Simulation summary

Within r2SCAN, Cd_Ag in L12 Ag3In (1 out of 24) is found to have a ⟨d⟩ from the doped site to its 12 NNs of 2.992 Å and a volume change per atom of 0.698 %.
Within PBE, Ca_Ba in inverse perovskite lithium barium fluoride (1 out of 8) (remark: doubtful: the result may have an error that comes from the set-up or the analysis) is found to have a ⟨d⟩ from the doped site to its 12 NNs of 2.757 Å.
Hg substituting for Ni in NiMn in P4/mmm (1 in 18) was studied in PBEsol, where its ⟨d⟩ from the doped site to its 12 NNs equals 2.700 Å and its volume change per atom equals 6.932 %.